Simulation summary

[r²SCAN+rVV10] trigonal ScZr2Cl7 in P312, trigonal: formation energy = -2.21 eV/atom
[r2SCAN meta-GGA] orthorhombic TiPtSi in Pnma, orthorhombic: formation energy = -1.07 eV/atom